| Crystal | Space group | Method | Magnetic moment per atom [μB per atom] |
|---|---|---|---|
| N3 Zn5 | #12 | r²SCAN | 0.00 |